Si(NH$_{2}$)(OH)$_{2}$-NH$_{2}$ + H$_{3}$O⁺ acid hydrolysis reaction in water (Si–N cleavage, silicon nitride cluster model), associative pathway, 3 additional explicit waters, etchant concentration 1 mol/L by DLPNO-CCSD(T)/CBS//B3LYP-D4 plus ωB97M-V/SMD solvation (remark: this method missed its lab check; the change with temperature is unreliable; ωB97M-V's Si-N barriers are far below those from measured etch rates) → decadic logarithm of the Eyring–Polanyi rate per bond in s⁻¹ at 80 °C with etchant at 1 mol dm⁻³ 8.1, decadic logarithm of the Eyring–Polanyi rate per bond in s⁻¹ at 160 °C with etchant at 1 mol dm⁻³ 9.0
the aqueous cleavage of the Si-O bond of SiH2(SiH3)-OH (a cluster model of silicon) by HF with H3O⁺, 3 further explicit waters, etchant at 1 mol/L, its parts already together, associative path by LC-ωPBE-D3(BJ)/SMD//B3LYP-D4 (remark: this method missed its lab check; the change with temperature is unreliable) → lg(k/s⁻¹) per bond from Eyring theory at 80 °C and c(preassociated etchant) = 1 mol/L 4.6
Si-Si bond cleavage in SiF$_{3}$-SiH$_{3}$ (a cluster model of silicon) by HF$_{2}$⁻ in aqueous solution, associative pathway, 3 additional explicit waters, etchant concentration 1 mol/L by DLPNO-CCSD(T)/CBS//B3LYP-D4 plus ωB97M-V/SMD solvation (remark: this method missed its lab check; the change with temperature is unreliable) → decadic logarithm of the Eyring–Polanyi rate per bond in s⁻¹ at 80 °C with etchant at 1 mol dm⁻³ 2.8
the aqueous cleavage of the Si-Ge bond of Si(OSiH3)3-GeH3 (a cluster model of SiGe under its native oxide) by OH⁻, 3 further explicit waters, etchant at 1 mol/L, associative path by ωB97M-V/C-PCM//B3LYP-D4 (remark: this method missed its lab check; the change with temperature is unreliable; ωB97M-V's barriers for Ge and SiGe are far above those from measured etch rates) → decadic logarithm of the Eyring–Polanyi rate per bond in s⁻¹ at 80 °C with etchant at 1 mol dm⁻³ 4.8